First-principles data

Compound & Case & Functional & Remark & Energy of segregation from the same kind of site in bulk CoSi2 to the most stable site (negative if bound) [eV] \\
\hline
C substituting for Si at the Σ3 (112)[1-10] symmetric tilt grain boundary in fluorite CoSi2 & solute coverage 0.96 atoms/nm² & DFT-PBEsol & not checked against measurements & -0.85 \\